DFT results

compound, symmetry, system, method, remark, result
HfZrGe2O8, I-4, "biaxial ε∥ = +0.8%, (001) plane", PBE, -, V/N 10.8 A^3/atom
Mg2AuAg, Fm-3m, "biaxial ε∥ = +1.5%, (111) plane", LDA, -, V/N 17.0 A^3/atom
Pb2HfTiO6, R3m, -, r²SCAN, doubtful: it includes the strain energy of another functional's geometry, E − E(Pmm2) 1.95 meV atom⁻¹
K4InTaCl12, R-3m, -, PBEsol, doubtful, average electron effective mass 1.76 m₀